{"formula": "zinc-blende gallium bismuthide", "xc": "r2SCAN", "shear modulus G [GPa]": 24, "E [GPa]": 60}
{"formula": "HfTi2", "sg": "P6/mmm", "case": "(10-11) surface", "xc": "r2SCAN", "remark": "on (10−11), next to Hf and Ti", "energy barrier for H2O dissociation from the molecularly adsorbed state (r²SCAN) [eV]": 0.25, "r2SCAN energy of H2O fragments coadsorbed on neighboring sites [eV]": -3.25, "H2O dissociation TS energy (r2SCAN) [eV]": -0.76}
{"formula": "NiAs-type CuSn", "xc": "r2SCAN", "formation enthalpy [eV atom⁻¹]": 0.01}
{"formula": "ordered Zr0.75Ti0.25O2", "sg": "I-42m", "case": "Cd interstitial (Cd_i)", "xc": "r2SCAN, against HSE06's band edges", "depth of the donor charge transition level from the CBM [eV]": 0.36, "min(E_T − E_V, E_C − E_T) for the deepest defect level [eV]": 1.09}
{"formula": "NbSe4", "sg": "P4/mcc", "case": "(210)-oriented surface", "xc": "r2SCAN", "work function Φ [eV]": 4.64}
{"formula": "Cu2CdSiTeS3", "sg": "Cm", "xc": "r2SCAN", "ε_∞ (r2SCAN)": 7.74}
{"formula": "Cu2ZnSiTe2S2", "sg": "C2", "case": "(100)-oriented surface", "xc": "band alignment (HSE06, as a correction to r2SCAN+rVV10)", "CBM energy above the H⁺/H₂ level at pH 7 (HSE06) [eV]": 0.83, "HSE06 driving force for water oxidation at pH 7 [eV]": -0.23, "HSE06 limiting driving force for water splitting at pH 7 on the most stable surface [eV]": -0.23}
{"formula": "SrAcRh", "sg": "Pmmn", "case": "(013)-oriented surface", "xc": "r2SCAN", "surface energy per unit area [J/m2]": 0.42}
{"formula": "Y3Ge7", "sg": "Cmmm", "case": "(151)-oriented surface", "xc": "r2SCAN", "work function Φ [eV]": 3.84}
{"formula": "TmMn4Al8", "sg": "I4/mmm", "xc": "r2SCAN", "formation enthalpy [eV atom⁻¹]": -0.37}
{"formula": "PtTiO4", "sg": "Cmmm", "xc": "HSE06", "net spin moment [μB/atom]": 0.00}
{"formula": "DyScTe", "sg": "P4/nmm", "case": "(100)-oriented surface, slab: large", "xc": "RPBE", "RPBE-calculated oxygen adsorption energy ΔE_O* [eV]": -3.53}
{"formula": "Sc6TcPd5", "sg": "Cmmm", "xc": "PBEsol", "bulk modulus B [GPa]": 129}
{"formula": "Fe3AlSi2", "sg": "P4/mmm", "xc": "PBEsol", "bulk modulus B [GPa]": 240}
{"formula": "KBaVS4", "sg": "Pnma", "case": "(001)-oriented surface", "xc": "r2SCAN+rVV10", "surface energy per unit area [J/m2]": 0.36}
{"formula": "Ac3AlSe6", "sg": "Cmc21", "xc": "G0W0@r2SCAN", "calculated E_g (G0W0) [eV]": 3.37}
{"formula": "yttrium calcium oxoborate", "sg": "Cm", "xc": "HSE06", "calculated minimum vertical gap between the valence and conduction bands [eV]": 6.20, "ρ [g/cm3]": 3.28, "E_hull (compound itself excluded from the hull) [meV per atom]": -3, "expt.": "density 3.31 g/cm³ (single crystal)"}
{"formula": "Co4Pd3", "sg": "I4/mmm", "xc": "r2SCAN", "formation enthalpy [eV atom⁻¹]": 0.03}
{"formula": "MnAl2Ge", "sg": "Cmcm", "xc": "r2SCAN", "atomic volume [Å^3/atom]": 14.9}
{"formula": "GaHf3N4", "sg": "Pm-3m", "xc": "r2SCAN+rVV10", "formation enthalpy [eV atom⁻¹]": -1.46}
{"formula": "Mn3Fe", "sg": "Pmmm", "case": "(110)-oriented surface", "xc": "r2SCAN", "remark": "on (110), next to Fe and Mn", "energy barrier for CO dissociation from the molecularly adsorbed state (r²SCAN) [eV]": 1.00, "CO dissociation TS energy (r2SCAN) [eV]": -0.59, "r2SCAN energy of CO fragments coadsorbed on neighboring sites [eV]": -1.86}
{"formula": "lanthanum stannate", "sg": "P-1", "case": "(001)-oriented surface", "xc": "r2SCAN", "remark": "with the H2O split", "cation-site H2O adsorption energy [eV]": -2.02}
{"formula": "Ag2BeSiO4", "sg": "Pca2_1", "xc": "r2SCAN", "atomic volume [Å^3/atom]": 11.1}
{"formula": "double perovskite Ca2CoTaO6", "xc": "r2SCAN+U", "formation enthalpy [eV atom⁻¹]": -2.87}
{"formula": "stephanite (Ag5SbS4)", "xc": "r2SCANh", "calculated minimum vertical gap between the valence and conduction bands [eV]": 1.60, "ρ [g/cm3]": 6.15, "E_hull (compound itself excluded from the hull) [meV per atom]": 6, "expt.": "band gap 1.6 eV (stephanite), density 6.173 g/cm³ (stephanite, synthetic crystals, specific gravity)"}
{"formula": "Cr3Al2B2", "sg": "Cmmm", "xc": "r2SCAN", "ρ [g/cm3]": 5.08, "E_hull (compound itself excluded from the hull) [meV per atom]": 11, "atomisation energy per atom [eV atom⁻¹]": 4.62, "DOS at the Fermi level [per eV per atom]": 0.40}
{"formula": "HfTa7Nb8C16", "sg": "P-1", "xc": "r2SCAN", "shear modulus G [GPa]": 222, "E [GPa]": 541}
{"formula": "HgIn2Te", "sg": "R-3m", "xc": "r2SCAN+rVV10", "ρ [g/cm3]": 8.18, "E_hull (compound itself excluded from the hull) [meV per atom]": 16, "atomisation energy per atom [eV atom⁻¹]": 2.35, "DOS at the Fermi level [per eV per atom]": 0.31}
{"formula": "ZrRh3B", "sg": "Pm-3m", "xc": "r2SCAN", "ρ [g/cm3]": 9.81, "E_hull (compound itself excluded from the hull) [meV per atom]": 37, "atomisation energy per atom [eV atom⁻¹]": 6.42, "DOS at the Fermi level [per eV per atom]": 0.02}
{"formula": "Mg8Hg7SiO16", "sg": "C2/m", "xc": "B3LYP", "calculated electronic band gap E_g with SOC included [eV]": 1.39, "ρ [g/cm3]": 7.12, "E_hull (compound itself excluded from the hull) [meV per atom]": 235}
{"formula": "CuAu-ordered InAlAs2", "sg": "P-4m2", "case": "(112) surface", "xc": "r2SCAN", "surface energy per unit area [J/m2]": 0.69}
{"formula": "Ag2ZnSiS4", "sg": "I-4", "xc": "HSE06+D3", "atomic volume [Å^3/atom]": 20.1}